Calculated properties

[LDA] monoclinic Hf2ZrS2Se4 [Cm], free-standing 2D crystal, 1 layer (remark: doubtful: it includes the strain energy of another functional's geometry): enthalpy of formation = -1.40 eV/atom